DFT results

| formula | space group | case | functional | remark | result |
|---|---|---|---|---|---|
| Sn$_{5}$Ge$_{7}$ (tin germanide) | P3m1 | Ga$_\text{Ge}$ defect (site 1 of 7), site fraction 1/21 | DFT (LDA) | doubtful: it includes the strain energy of another functional's geometry | ΔE$_{sub}$ 0.01 eV |
| (110) Ti$_{2}$VCN$_{2}$ surface | I4/mmm | 8.3 Å thin film | DFT (r2SCAN) | - | E$_{surf}$ 1.50 J/m² |